Computed values

* tetragonal HfPd₅In₄ (P4/mmm), neutral antisite Hf on the Pd sublattice (site 2 of 3), 40-atom host supercell: r²SCAN+SOC average DOS within approximately ±0.4 eV of the Fermi level 0.403 states/eV per atom
* tetragonal La₂RhAu₃Zn₄ (P4̄m2), neutral antisite La on the Zn sublattice (site 2 of 3), 30-atom host supercell: HSE average DOS within approximately ±0.4 eV of the Fermi level 0.495 states/eV per atom
* monoclinic Sr₂LaTaO₆ (P2₁/c), neutral antisite Ta on the La sublattice, 40-atom simulation cell, with respect to the elemental phases: r²SCAN formation energy 4.06 eV
* tetragonal RbAuS₂ (P4/mbm): GGA-PBEsol second-order elastic constant C33 112.0 GPa, second-order elastic constant C44 10.01 GPa, Poisson's ratio from the Hill-averaged bulk and shear moduli 0.285, aggregate compressional wave velocity V_P 2.818 km s⁻¹, transverse sound velocity v_t of the polycrystalline aggregate 1.544 km s⁻¹, Debye temperature Θ_D from the average sound velocity 173.0 K